At the PET-MAD-S 1.6 (machine-learned potential) level, TiSi2O6 [#5] (biaxially strained by +1.5% in the (001) plane) shows a volume of 14.8 Å3/atom.